First-principles data

According to r2SCAN+rVV10, a Pca2_1 Hf0.5Zr0.5O2 (111) slab in vacuum (6 cation layers) (polar axis c, Hf and Zr in alternate planes, with 1 × (OH⁻ added on the positive face and H⁺ added on the negative face), doped with 1 La for Hf and 1 interstitial H per 45 Å² cell, dopants in the outermost cation layer at the polarization's positive face) (remark: this method missed its lab check) has a La segregation energy with respect to the middle of the slab (negative values favour segregation) of -2.604 eV per La.
According to r2SCAN on r2SCAN+rVV10 geometries, a Pca2_1 ZrO2 (010) slab in vacuum (6 cation layers) (polar c axis, 2×1 surface cell (54 Å²), unpassivated, 2 La_Zr + 1 V_O per cell, La in the subsurface (second) cation layer) (remark: the same calculation in r2SCAN+rVV10 missed its lab check; the doped film is only metastable with the dopants in the middle) has a La segregation energy with respect to the middle of the slab (negative values favour segregation) of -0.038 eV per La.
At the one-shot HSE06 on r2SCAN+rVV10 orbitals and geometries level, a free-standing (111) film of 6 cation layers cut from polar orthorhombic (Pca21) HfO2 (polar axis c, with 1 × (OH⁻ added on the positive face and H⁺ added on the negative face), doped with 1 La for Hf and 1 interstitial H per 45 Å² cell, dopants in the outermost cation layer at the polarization's positive face) (remark: the same calculation in r2SCAN+rVV10 missed its lab check; includes a lasting rearrangement of the host) shows a La segregation energy with respect to the middle of the slab (negative values favour segregation) of -2.890 eV per La.